Computed values

Calculations on In2S3 (space group P21/m) with DFT-PBEsol yield an a-axis lattice constant of 6.378 Å, a unit-cell parameter b of 3.892 Å, a lattice parameter c of 9.434 Å, a volumetric mass density of 4.766 g/cm³, an average nearest-neighbor distance of 2.533 Å and an interaxial angle β in the conventional cell of 104.2 deg. Experiment gives In2S3 (β, I41/amd) a density of 4.63 g/cm³ (300 K).
Calculations on Sb substituting for P (site 3 of 3) in monoclinic Al2Ga3P5 (space group C2) (substitution level 1/15) with r2SCAN+SOC yield a calculated largest energy gap near the Fermi level of 1.752 eV and a calculated energy separation between the highest filled and lowest empty states of 1.752 eV.
With DFT-r2SCAN, we obtain for a neutral missing Sn atom (site 2 of 3) in tetragonal Ge11Sn5 (space group P-4m2) (tin-rich, 32 atoms/cell) a formation energy E_f of 2.77 eV.
Calculations on orthorhombic AuIrNb5V (space group Pmm2) with SOGGA yield an atomic volume of 16.3 Å³/atom.
Calculations on tetragonal BaSi2Zn2 (space group I4/mmm) with DFT-PBEsol yield an atomic volume of 19.7 Å³/atom.
Calculations on the (110) surface of LiAlTe2 (space group I-42d) (15.7 Å film) with DFT-HSE06 yield a calculated direct gap Eg,dir of 3.003 eV.
With DFT-HSE06, we obtain for the tetragonal BiCu2Sc2 (101) surface (space group P4/mbm) (5.0 Å slab) (remark: doubtful: it includes the strain energy of another functional's geometry) a γ_surf of 1.29 J/m^2.
Calculations on the trigonal In2LaYZn2 (11-20) surface (space group P-3m1) (4.6 Å slab) with DFT-r2SCAN yield an E_vac − EF of 3.78 eV.
Calculations on Ni substituting for Rh in rhombohedral CoLa6Rh (space group R-3) (substitution level 1/4) with DFT-r2SCAN yield a DOS near EF (about ±0.4 eV) of 1.113 states/eV per atom.
With DFT-r2SCAN, we obtain for Lu substituting for Pt in LT-GePtTi (with 12.5% lutetium) a cell spin magnetic moment of 3 μB.
Calculations on Al substituting for In in tetragonal Ge2InYb2 (space group P4/mbm) (substitution level 1/6) with DFT-r2SCAN (remark: doubtful: two programs disagree under PBEsol) yield a substitutional energy of 0.12 eV.
With DFT-r2SCAN, we obtain for monoclinic As2La8S3Sb3 (space group C2/m) an atomic volume of 30.4 Å³/atom.
With DFT-PBEsol, we obtain for Ca substituting for Na (site 2 of 3) in monoclinic Na2O3Pd (space group C2/m) (substitution level 1/12) a substitutional energy of -2.62 eV.
With HSEsol, we obtain for a neutral Mo vacancy in TaVMoC2 (space group R3m) (35-atom cell) a DOS near EF (about ±0.4 eV) of 0.398 states/eV per atom.
Calculations on the rhombohedral Al4CoNi2 (0001) surface (space group R-3m) (12.9 Å slab) with SCAN+rVV10 (remark: doubtful: it includes the strain energy of another functional's geometry) yield a γ_surf of 1.95 J/m^2.
Calculations on a neutral missing Ti atom (site 1 of 2) in rhombohedral N2Ti4Zr (space group R-3m) (28-atom simulation cell, with respect to the elemental phases) with DFT-PBEsol yield a formation energy E_f of 3.34 eV.
Calculations on a neutral missing Te atom (site 4 of 5) in monoclinic SeTe7Zn8 (space group Cm) (32-atom supercell) with DD-RSH-CAM yield a calculated largest energy gap near the Fermi level of 2.054 eV and a calculated energy separation between the highest filled and lowest empty states of 2.054 eV.
Calculations on the (100) surface of Ta4W3Mo4 (space group C2/m) (14.3 Å film) with DFT-PBEsol yield an E_vac − EF of 3.93 eV.
With DFT-HSE06, we obtain for the orthorhombic Co4FeIr (110) surface (space group Pmmm) (4.1 Å slab) (remark: not the ground state; doubtful) an E_vac − EF of 4.79 eV.
With DFT-r2SCAN, we obtain for a neutral missing Ti atom in rhombohedral Mg2S8ScTi3 (space group R-3m) (28-atom supercell) a DOS near EF (about ±0.4 eV) of 0.311 states/eV per atom.
With SG4, we obtain for I substituting for Se (site 2 of 4) in trigonal Ga3In5Se4Te4 (space group P3m1) (substitution level 1/12) (remark: doubtful: it includes the strain energy of another functional's geometry) a substitutional energy of 0.74 eV.
Calculations on HfNbSn (space group I4/mmm) with r2SCAN+SOC yield a DOS near EF (about ±0.2 eV) of 0.456 states/eV per atom.
With HISS, we obtain for the orthorhombic O2Sr (100) surface (space group Immm) (14.7 Å slab) an ionization potential (IP) of 4.84 eV.
Calculations on Br substituting for Cl in a sheet of ClOSc (substitution level 1/8) with rSCAN yield an ionization potential (IP) of 8.28 eV.